DFT results

r2SCAN meta-GGA predicts that a Zn atom (bonded to 4 O; 3.55 Å from the defect) at an O vacancy (charge +2; the missing O was bonded to 1 In and 3 Zn; nearest metals Zn at 2.5 Å, In at 2.8 Å, Zn at 2.9 Å, Zn at 3.0 Å and Zn at 3.1 Å) in amorphous InZnO_x (In/Zn = 1/2) (remark: such values missed their lab check; a learned potential made the glass; the sign means little, as η is near 1) has a quadrupole coupling C_Q of ⁶⁷Zn of 17.1 MHz and a field-gradient asymmetry η of 0.96.
LAK on r²SCAN geometries gives a Zn atom (bonded to 5 O; 2.13 Å from the defect) at an O vacancy holding one H (charge -1; as H on metal; the missing O was bonded to 2 In, 1 Ga and 1 Zn; nearest metals In at 2.1 Å, Zn at 2.1 Å, Ga at 2.3 Å, In at 2.9 Å and Ga at 3.4 Å) in amorphous In-Ga-Zn oxide (In:Ga:Zn = 2:3:1) (remark: such values missed their lab check; a learned potential made the glass; it may ionize in a larger cell; metals trap two of the electrons, and in HSE06 such forms are almost never as stable as charge +1) a quadrupole coupling C_Q of ⁶⁷Zn of -15.4 MHz.
LAK on r²SCAN geometries predicts that a Zn atom (bonded to 4 O; 2.89 Å from the defect) at interstitial H (charge -1; as H on metal; nearest metals In at 1.8 Å, In at 1.9 Å, Zn at 2.9 Å, Zn at 3.0 Å and Zn at 3.2 Å) in amorphous InZnO_x (In/Zn = 1/1) (remark: such values missed their lab check; a learned potential made the glass; usually not the lowest form at this charge) has a quadrupole coupling C_Q of ⁶⁷Zn of 25.2 MHz.
HSE06 on r²SCAN geometries gives a Zn atom (bonded to 4 O; 2.36 Å from the defect) at an O vacancy holding two H (charge 0; as two H on metals; the missing O was bonded to 4 Zn; nearest metals Zn at 2.0 Å, Zn at 2.1 Å, Zn at 2.4 Å, Zn at 2.8 Å and Zn at 2.9 Å) in amorphous GaZnO_x (Ga/Zn = 1/5) (remark: such values missed their lab check; a learned potential made the glass; includes a lasting rearrangement of the glass) a quadrupole coupling C_Q of ⁶⁷Zn of 38.2 MHz.
LAK on r²SCAN geometries gives a Zn atom (neighbours O at 1.93, 1.94 and 1.94 Å; H at 1.66 Å; nearest metal Zn at 2.80 Å; 1.66 Å from the defect) at an O vacancy with one H 2.4 Å away (charge -1; as H on metal; the missing O was bonded to 3 In and 1 Ga; the metals nearest to the vacant site are Ga at 1.4 Å, In at 1.9 Å, In at 2.1 Å, In at 2.5 Å and Ga at 3.4 Å) in amorphous InGaZnO4 (a-InGaZnO4) (remark: such values missed their lab check; a learned potential made the glass; it may ionize in a larger cell; metals trap two of the electrons, and in HSE06 such forms are almost never as stable as charge +1) a quadrupole coupling C_Q of ⁶⁷Zn of -12.5 MHz and a field-gradient asymmetry η of 0.84.
LAK on r²SCAN geometries predicts that a Zn atom (bonded to 5 O; 3.56 Å from the defect) at interstitial H (charge +1; as a hydroxyl; nearest metals In at 2.4 Å, In at 2.4 Å, Ga at 2.4 Å, Zn at 2.6 Å and Zn at 3.2 Å) in non-crystalline In–Ga–Zn oxide with [In]:[Ga]:[Zn] = 3:1:2 (remark: such values missed their lab check; a learned potential made the glass; the sign means little, as η is near 1) has a quadrupole coupling C_Q of ⁶⁷Zn of -12.6 MHz.
LAK on r²SCAN geometries gives a Zn atom (bonded to 4 O; 3.59 Å from the defect) at an O vacancy holding one H (charge -1; as H on metal; the missing O was bonded to 1 Ga and 2 Zn; nearest metals Ga at 1.8 Å, Zn at 1.9 Å, Zn at 2.5 Å, Ga at 2.9 Å and Zn at 3.4 Å) in non-crystalline In–Ga–Zn oxide with [In]:[Ga]:[Zn] = 1:3:6 (remark: such values missed their lab check; a learned potential made the glass; it may ionize in a larger cell; metals trap two of the electrons, and in HSE06 such forms are almost never as stable as charge +1) a quadrupole coupling C_Q of ⁶⁷Zn of -17.5 MHz.
HSE06 on r²SCAN geometries gives a Zn atom (bonded to 4 O; 2.82 Å from the defect) at interstitial H (charge -1; as H on metal; nearest metals In at 1.8 Å, Zn at 1.9 Å, Ga at 2.7 Å, Zn at 2.8 Å and In at 3.6 Å) in non-crystalline In–Ga–Zn oxide with [In]:[Ga]:[Zn] = 2:1:2 (remark: such values missed their lab check; a learned potential made the glass; usually not the lowest form at this charge; includes a lasting rearrangement of the glass; the sign means little, as η is near 1) a quadrupole coupling C_Q of ⁶⁷Zn of 22.2 MHz.